Calculated properties

Crystal, Case, Functional, Remark, "pre-modification mean ICOHP of the Al-Al back bonds that survive, at surface Al that becomes bonded to 1 added Cl [eV]", "ICOHP_avg,after of retained Al–Al back bonds for surface Al coordinated by 1 added Cl [eV]"
initially clean Al(110) after adsorption of 8.9 Cl atoms per nm², lateral cell area of 0.90 nm², r²SCAN+rVV10, "a rebuilt layer, which a real surface needn't reach; from a provisional projection", -2.17, -2.13